DFT results

| Formula | Space group | Method | Result |
|---|---|---|---|
| wadeite-type SnRb2Si3O9 | - | r2SCAN | Rb c-axis RMS displacement at 298 K 0.122 Å; rms thermal displacement of Rb atoms normal to the c axis at 298 K 0.119 Å; Sn c-axis RMS displacement at 298 K 0.058 Å; rms thermal displacement of Sn atoms normal to the c axis at 298 K 0.068 Å; Si c-axis RMS displacement at 298 K 0.071 Å; rms thermal displacement of Si atoms normal to the c axis at 298 K 0.066 Å |
| monoclinic lithium europium tetraphosphate | No. 15 | r2SCAN | root-mean-square displacement of phosphorus atoms along a at 298 K 0.081 Å; rms displacement of P along the b axis at 298 K 0.082 Å; P c-axis RMS displacement at 298 K 0.086 Å; root-mean-square displacement of oxygen atoms along a at 298 K 0.111 Å; rms displacement of O along the b axis at 298 K 0.106 Å; O c-axis RMS displacement at 298 K 0.109 Å |
| tetragonal potassium tetrahydridoborate | - | r2SCAN | K c-axis RMS displacement at 298 K 0.153 Å; rms thermal displacement of K atoms normal to the c axis at 298 K 0.156 Å; B c-axis RMS displacement at 298 K 0.155 Å; rms thermal displacement of B atoms normal to the c axis at 298 K 0.151 Å; H c-axis RMS displacement at 298 K 0.216 Å; rms thermal displacement of H atoms normal to the c axis at 298 K 0.214 Å |
| La3WO6Cl3 | P63/m | r2SCAN | La c-axis RMS displacement at 298 K 0.073 Å; rms thermal displacement of La atoms normal to the c axis at 298 K 0.074 Å; W c-axis RMS displacement at 298 K 0.058 Å; rms thermal displacement of W atoms normal to the c axis at 298 K 0.059 Å; O c-axis RMS displacement at 298 K 0.079 Å; rms thermal displacement of O atoms normal to the c axis at 298 K 0.083 Å |
| triclinic Sm2CoS2O14Te2 | No. 2 | r²SCAN+U | root-mean-square displacement of oxygen atoms along a at 298 K 0.121 Å; rms displacement of O along the b axis at 298 K 0.118 Å; O c-axis RMS displacement at 298 K 0.111 Å |
| orthorhombic copper disulphide | No. 58 | r2SCAN | root-mean-square displacement of copper atoms along a at 298 K 0.108 Å; rms displacement of Cu along the b axis at 298 K 0.110 Å; Cu c-axis RMS displacement at 298 K 0.107 Å; root-mean-square displacement of sulfur atoms along a at 298 K 0.088 Å; rms displacement of S along the b axis at 298 K 0.089 Å; S c-axis RMS displacement at 298 K 0.104 Å |
| orthorhombic MnK2Te2 | No. 72 | r²SCAN+rVV10 | root-mean-square displacement of tellurium atoms along a at 298 K 0.161 Å; rms displacement of Te along the b axis at 298 K 0.150 Å; Te c-axis RMS displacement at 298 K 0.132 Å |
| monoclinic AgCsPSe3 | No. 14 | r²SCAN+rVV10 | root-mean-square displacement of phosphorus atoms along a at 298 K 0.130 Å; rms displacement of P along the b axis at 298 K 0.126 Å; P c-axis RMS displacement at 298 K 0.127 Å; root-mean-square displacement of selenium atoms along a at 298 K 0.154 Å; rms displacement of Se along the b axis at 298 K 0.155 Å; Se c-axis RMS displacement at 298 K 0.152 Å |
| tetragonal Fe6GeSi | No. 123 | r2SCAN | Fe c-axis RMS displacement at 298 K 0.090 Å; rms thermal displacement of Fe atoms normal to the c axis at 298 K 0.082 Å; Ge c-axis RMS displacement at 298 K 0.071 Å; rms thermal displacement of Ge atoms normal to the c axis at 298 K 0.087 Å; Si c-axis RMS displacement at 298 K 0.077 Å; rms thermal displacement of Si atoms normal to the c axis at 298 K 0.108 Å |
| tetragonal Os2ThSi2 | No. 139 | r2SCAN | Th c-axis RMS displacement at 298 K 0.070 Å; rms thermal displacement of Th atoms normal to the c axis at 298 K 0.070 Å; Os c-axis RMS displacement at 298 K 0.064 Å; rms thermal displacement of Os atoms normal to the c axis at 298 K 0.051 Å; Si c-axis RMS displacement at 298 K 0.066 Å; rms thermal displacement of Si atoms normal to the c axis at 298 K 0.062 Å |
| orthorhombic TiMnSr4O8 | No. 65 | r²SCAN+U | root-mean-square displacement of titanium atoms along a at 298 K 0.056 Å; rms displacement of Ti along the b axis at 298 K 0.066 Å; Ti c-axis RMS displacement at 298 K 0.057 Å; root-mean-square displacement of oxygen atoms along a at 298 K 0.081 Å; rms displacement of O along the b axis at 298 K 0.078 Å; O c-axis RMS displacement at 298 K 0.081 Å |
| orthorhombic Ba2Ge2Se5 | No. 62 | r²SCAN+rVV10 | root-mean-square displacement of selenium atoms along a at 298 K 0.117 Å; rms displacement of Se along the b axis at 298 K 0.121 Å; Se c-axis RMS displacement at 298 K 0.123 Å |